Calculated properties

r²SCAN predicts that a substitutional gold impurity at the zirconium site in monoclinic ZrO2 in P21/c (q = -1) (remark: such values missed their lab check) has an initial-state ΔEB(O 1s), defective minus perfect crystal, for a single atom 3.0 Å from the defect centre (highest signed value of 3 site types there) of -0.07 eV and an O 1s binding energy shift relative to defect-free bulk in the initial-state approximation (single atom 3.1 Å from the defect centre) of -0.11 eV. r²SCAN+rVV10 with HSE06 band edges gives a substitutional tin impurity at the aluminum site in AlGaSb2 in P-4m2 (ordered alloy, chemical potentials referenced to the elemental phases) (remark: not checked against measurements) a formation energy with the Fermi level at midgap of 0.72 eV and a preferred defect charge q with the electron chemical potential at mid-gap of 1 e. r²SCAN-D4/SMD//B3LYP-D4 predicts that the wet-etch step in which aqueous NH2OH, reacting through its O, breaks the Si-O bond of SiF3-OSiH3 (cluster model for SiO2) (microsolvated by 3 extra waters, 1 mol/L etchant, associative route, not the most favorable path found) (remark: this method missed its lab check) has a Gibbs free energy barrier at 25 °C (largest rise from the reactants or any preceding minimum) of 43.6 kJ/mol. r²SCAN gives an additional rhodium atom in the amorphous La2Si2O7 matrix (in charge state 0, mean value across supercells) (remark: not checked against measurements; a learned potential made the glass) a barrier for 10 Å migration out of its deepest site of 1.69 eV. transition-state theory on rev-vdW-DF2 with r²SCAN+rVV10's prefactor predicts that a single Na atom adsorbed on the H-passivated Si(100)-2×1 surface with one H per dimer atom (remark: the same calculation in r2SCAN+rVV10 missed its lab check on barriers) has a hopping rate per path in the second easiest direction at 25 °C of 820000 s⁻¹, a hopping rate per path in the second easiest direction at 100 °C of 1.2e+07 s⁻¹, a hopping rate per path in the second easiest direction at 250 °C of 2.6e+08 s⁻¹ and a hopping rate per path in the second easiest direction at 400 °C of 1.4e+09 s⁻¹. harmonic transition-state theory on r²SCAN+rVV10//rev-vdW-DF2 predicts that the reaction AlH3(N(CH3)3)* → AlH2(N(CH3)3)* + H* on Al/Co-terminated CoAl(110) precovered with 3.3 PF3 per nm² (in-plane cell area 0.91 nm²) (remark: the same calculation in rev-vdW-DF2 missed its lab check on clean surfaces' barriers; the slab's lower magnetic state isn't used; may be too fast, as any rise to the separated fragments isn't counted) has a log10(k1/s⁻¹), forward step, T = 200 °C of 13.0, a log10(k1/s⁻¹), forward step, T = 300 °C of 13.0, a log10(k1/s⁻¹), forward step, T = 400 °C of 13.0 and a log10(reaction probability per collision from the gas) at 300 °C, site blocking by the layer ignored of 0.0. LDA on r²SCAN+rVV10 geometries gives a free-standing (100) film of 6 cation layers cut from polar orthorhombic (Pca21) HfO2 (polar axis c, 1×2 cell, bare, doped with 1 Si for Hf per 51 Å² cell, dopants in the outermost cation layer) (remark: the same calculation in r2SCAN+rVV10 missed its lab check; the doped film is only metastable; includes the doped film's leaving its phase with the dopants in the middle) a ΔE_seg of Si from the film centre (favourable if < 0) of -0.083 eV per Si. collision-limit rate theory on PW6B95-D3(BJ)//ωB97X-D3(BJ) predicts that the gas-phase ligand exchange HfH2(CH3O)2 + BH3 → HfH3(CH3O) + BH2OCH3 (remark: not checked against measurements; no saddle was found, and the real rate may be far lower; the pair may be trapped as a complex) has an upper bound on log10(k∞/cm³ molecule⁻¹ s⁻¹) at 100 °C of -16.3, an upper bound on log10(k∞/cm³ molecule⁻¹ s⁻¹) at 200 °C of -14.7, an upper bound on log10(k∞/cm³ molecule⁻¹ s⁻¹) at 300 °C of -13.7 and an upper bound on log10(k∞/cm³ molecule⁻¹ s⁻¹) at 400 °C of -13.0. PBE0-D3(BJ)/SMD//B3LYP-D4 gives B–O bond cleavage in B(OH)2-OSi(OH)3 (a borosilicate glass cluster model) by HF2⁻ in aqueous solution (no added explicit water, 1 mol L⁻¹ etchant, associative reaction path) (remark: this method missed its lab check; with so few waters the separated reactants lie too high, so the etchant seems too reactive) a free energy of the pre-reaction complex with respect to the isolated reactants at 25 °C of -12.6 kJ/mol, a Gibbs free energy difference ΔG at 25 °C of transition state 1 (B-F formation accompanied by H transfer) with respect to the sum of the isolated reactants of 23.9 kJ/mol, a Gibbs energy of the addition intermediate at 25 °C measured from the isolated reactants of -10.3 kJ/mol, a free energy of the second transition state (B–O bond breaking and hydrogen transfer) with respect to the isolated reactants at 25 °C of 47.8 kJ/mol and a ΔG(separated reactants → product complex) at 25 °C of -25.2 kJ/mol. HISS gives H interstitial close to the Si(001)/HfO2 interface (0.7 Å into the amorphous HfO2 from interface 1, the upper (001) face of Si against HfO2, bonded to 1 O at charge +1, bonded to 1 Hf + 1 Si at charge -1, Fermi level at the VBM of Si, against H2 molecules) (remark: one site in one model; its rebonding leaves an atom further out short of a bond; not checked against measurements) a formation energy for a defect charge of 0 of 1.71 eV. DFT-LDA predicts that ZrO2 (polar orthorhombic, No. 29) doped with Si and Ce on 3.12% and 3.12% of the cation sites respectively (no applied stress, one SQS realization with cell contents Zr30SiCeO64) has a tr(ε^S)/3 (static, relative) of 26.0, a low-frequency dielectric constant along [100], the long axis, at constant strain of 21.6, an ε22^S (static) of 27.7 and a κ along the polar axis c (static, fixed strain) of 28.7. PBEsol on HSE06 geometries predicts that B on Mg's site next to F on O's site in MgO in Fm-3m (charge +1, spin 1/2, about Cs symmetry) has a sum of B atomic spin populations of 0.55 electrons, a sum of F atomic spin populations of 0.05 electrons, a sum of Mg atomic spin populations of 0.12 electrons and a sum of O atomic spin populations of 0.29 electrons. HSE gives H interstitial close to the Si(001)/Al2O3 interface (d = 3.7 Å into Si from interface 1, upper Al2O3/Si(001) face, 2-fold Si coordination for q = +1, 1-fold for q = -1) (remark: one site in one model; its depth differs with its charge; this method missed its lab check; includes rebonding) an unrelaxed charge transition level (0 → +1, initial-state geometry) with respect to the valence band top of Si of 0.54 eV, a Franck-Condon relaxation energy in charge state +1 after the vertical transition from 0 of 0.21 eV and a mass-weighted atomic displacement on charge capture or emission, ΔQ (+1/0) of 6.0 amu^½ Å. r²SCAN gives substitutional gallium neighboring substitutional nitrogen in diamond-cubic Ge in Fd-3m (at the measured lattice, charge 0, C3v symmetry, local vibrational mode: the highest of 2, 2-fold degenerate) a fraction of the mode's kinetic energy localized on the defect's N atom of 0.92, a squared amplitude of the normalised mass-weighted eigenvector on a Ge atom 2.10 Å from the defect N, larger of 2 such values of 0.02 and a fraction of the mode's kinetic energy on a Ge atom 2.10 Å from the defect's N atom (smaller fraction of 2 such atoms) of 0.02. B3LYP-D4/C-PCM predicts that the first transition state in the aqueous cleavage of the B-O bond of B(OH)2-OSi(OH)3 (a cluster model of borosilicate glass) by H3PO4 (no further explicit waters, etchant at 1 mol/L, associative path; at this point: B-O forms and H transfer) has a B(central)–O(leaving) bond length of 1.538 angstrom, an abs(ν_imag) of 816 1/cm, an incipient B–O bond length of 1.556 angstrom and a ∠(incoming group···central atom–leaving group) of 104 °. r²SCAN with HSE06 band edges gives Pt on Mg's site in MgZn7Se8 in F-43m (an ordered alloy) (remark: such peaks were too low in GaN) a peak emission energy Eem for electron capture at charge +1 (if radiative) of 1.34 eV. CCSD(T)//ωB97X-D3(BJ) predicts that the reaction of MoCl4 with PH3 to form Mo(PH2)Cl3 and HCl in the gas phase (remark: the same calculation in ωB97M-V missed its lab check on activation energies; its basis overbinds saddles with such heavy atoms, so the barrier is probably too low) has an enthalpy of activation at 298 K (triplet pathway, from separated reactants) of 91.2 kJ/mol. ωB97M(2) with measured sublimation enthalpies gives the reaction Ru(CH2CHCHCH2)(CO)3(g) + 0.6136 chd(g) → Ru(s) + 21/22 C6H6(g) + 19/22 CH2CHCHCH2(g) + 3/2 CO2(g) (chd: 1,3-cyclohexadiene) (remark: the same calculation in ωB97M-V missed its lab check) an enthalpy change of the reaction at 298 K of -0.49 eV. r²SCAN predicts that Be on In's site next to P on In's site in zinc-blende InP in F-43m (charge -1, Cs symmetry, local vibrational mode: the highest of 13 found about its light atoms) (remark: further local modes may be missing; the cell may be too small) has a harmonic vibrational wavenumber of 469 1/cm and a harmonic wavenumber for a supercell of 64 lattice sites with single-k-point sampling of 475 1/cm. r²SCAN+rVV10 predicts that perovskite SrTiO3 with 4 Ba for Sr and 4 Hf for Ti in 8 formula units (one quasi-random cell, stress-free, space group Cc) (remark: not checked against measurements) has a Ba effective coordination number of 11.3, a maximum atomic displacement of Ba relative to its ideal position of 0.10 angstrom, an average distance from Ti to its bonded neighbors of 1.949 angstrom, a min. Ti bond length of 1.825 angstrom, a Ti effective coordination number of 5.3 and a maximum atomic displacement of Ti relative to its ideal position of 0.19 angstrom. harmonic transition-state theory on RPBE//rev-vdW-DF2 gives the elementary step SiHOC(CH3)(CHC(CH3)(O))(ads) → acac(ads) + SiH(ads) on the Ir(100) surface (acac: acetylacetonate) a log10(k1/s⁻¹), forward step, T = 200 °C of 10.3, a log10(k1/s⁻¹), forward step, T = 300 °C of 10.8, a log10(k1/s⁻¹), forward step, T = 400 °C of 11.1 and a log10 of the reverse rate constant in s⁻¹ at 300 °C, per site at unit coverages of 5.1. r²SCAN gives a substitutional silicon impurity at the lanthanum site neighboring a hydrogen interstitial in hexagonal La2O3 (charge 0, Cs symmetry, local vibrational mode: the 5th highest of 7) (remark: its lab check passed, but had no case like this) a harmonic frequency shift on replacing the defect's hydrogen with deuterium of -4.5 1/cm, a harmonic H/D frequency ratio with the defect's H replaced by D of 1.006 and a ²⁸Si→³⁰Si isotope shift of the harmonic frequency for the defect's Si atom of -1.2 1/cm. harmonic transition-state theory on rev-vdW-DF2 gives the reaction ZrCp2* → Zr(Cp)* + (Cp)* on Al-terminated D023-ZrAl3(110) (remark: this method missed its lab check on barriers; the saddle is mainly another motion than the bond's breaking) a log10(k1/s⁻¹), forward step, T = 200 °C of 9.6, a log10(k1/s⁻¹), forward step, T = 300 °C of 10.2, a log10(k1/s⁻¹), forward step, T = 400 °C of 10.7 and a log10 of the reverse rate constant in s⁻¹ at 300 °C, per site at unit coverages of 5.9. optB88-vdW//rev-vdW-DF2 predicts that the reaction Ni(CH2CHCH2)(Cp)* → Ni(cyclo[CCHCHCHCH])(CH2CHCH2)* + H* on Si-terminated NiSi2(111) precovered with 5.2 CH2CHCH2 per nm² (in-plane cell area 1.15 nm²) (remark: the same calculation in rev-vdW-DF2 missed its lab check on clean surfaces' barriers; the layer has a lower arrangement that the search missed; the saddle has no imaginary mode on a rigid slab; the surface itself rearranges; counts from the reactant's rearranged layer; the search may have missed a lower arrangement of the layer; a lower path may have been missed) has a saddle-point energy with respect to the gaseous reactant of 1.85 eV. r²SCAN predicts that diffusion of the pair of substitutional Cl and a vacancy on N sites along the Σ7 (21-30) twin boundary in WC-type TaN (remark: not checked against measurements) has an energy barrier to migration along [0001] of 3.88 eV and an energy barrier to migration along [4-510] of 6.47 eV. rev-vdW-DF2//r²SCAN+rVV10 predicts that the etch step *ZnF2 + HCl(g) → *ZnF2-Cl + H (on 1 F), where Cl is shared with Zn (HCl splitting its H-Cl bond) on fluorinated wurtzite ZnO(0001) at a bridging F density of 5.6 per square nanometre (simulation cell of 1.08 nm²) (remark: not checked against measurements; other bonds change too; the polar slab has an unscreened field; the product isn't quite the equation's) has a reaction energy from separated reactants to product of -1.03 eV. DLPNO-CCSD(T)/CBS//B3LYP-D4 plus ωB97M-V/SMD solvation predicts that the oxidation of the Si–H bond in SiH2(OH)-H by H2O2 in aqueous solution (microsolvated by 3 additional H2O, c(etchant) = 1 mol/L, oxidation in multiple steps) (remark: this method missed its lab check; the change with temperature is unreliable) has a per-bond log10 TST rate (rate in s⁻¹) for 1 M etchant at T = 80 °C of -6.3. rev-vdW-DF2 gives additional O atom adsorbed on the Si-terminated (110) surface of Mo3Si carrying 17.7 preadsorbed O per nm² (in-plane cell area 1.35 nm²) (remark: the surface itself rearranges; the layer rearranges into a lower form than its reference; the layer has a lower arrangement that the search missed; may include a further rebuilding of the surface) a d_min(O–Si), adsorbate O to surface Si of 1.76 angstrom and a d_min(O–Mo), adsorbate O to surface Mo of 2.12 angstrom. HSE06 ΔSCF on r²SCAN+rVV10 geometries predicts that a Ti atom (bonded to 4 Cl, and to O of the surface) of intact adsorbed TiCl4 on clean monoclinic HfO2(001) surface (adsorbed at an areal density of 0.95/nm²) (remark: its lab check passed, but had no case like this; the surface is metastable, as it has a lower form; its calibration, in a metal, may not carry over; at best metastable, as a reacted form is lower; less sure, as electrons probably drifted into a level that the hole pulls down; less sure for a transition metal in a compound) has a BE(Ti 2p3/2) relative to E_vac of the surface prior to adsorption (single-line experimental calibration) of 463.65 eV. HSE06-D3(BJ)//r²SCAN+rVV10 with a ωB97M-V cluster correction gives the etch step (*O)3SiF + HF(g) + NH3(g) → (*O)2SiF2 + *OH + NH3(g) (HF breaking the Si-O back bond, with NH3 as the proton's relay) on α-cristobalite SiO2(101) surface with a coverage of 4.9 F/nm² (simulation cell of 1.63 nm²) (remark: r2SCAN+rVV10 missed its lab check on barriers; a higher saddle may lie on the way; the saddle covers only a later part of the step) an Ea (from the adsorbed state) of 0.76 eV, an E(TS) − E(separated reactants) of -0.20 eV and a max(E_later − E_earlier) over all pairs of states on the reaction pathway, desorption included of 0.76 eV. B2GP-PLYP-D3(BJ)//ωB97X-D3(BJ) gives the gas-phase dissociative ionization e⁻ + W(C2Me2)(CO)5 → W(C2Me2)(CO)4 + CO⁺ + 2 e⁻ (C2Me2: 2-butyne) (remark: not checked against measurements) a thermochemical onset at 0 K of 14.94 eV. r²SCAN gives an O atom (bonded to 1 In and 2 Ga; 2.60 Å from the defect) at an O vacancy with one H 2.3 Å away (charge -1; as H on metal; the missing O was bonded to 2 In and 1 Ga; the metals nearest to the vacant site are Ga at 1.4 Å, In at 1.8 Å, In at 2.2 Å, Ga at 3.3 Å and Zn at 3.5 Å) in a-InGaZnO4 (cooling rate 3 K/ps) (remark: such values missed their lab check; a learned potential made the glass; metals trap two of the electrons, and in HSE06 such forms are almost never as stable as charge +1) an oxygen-17 quadrupolar coupling C_Q of 4.43 MHz and an EFG asymmetry parameter η of 0.39.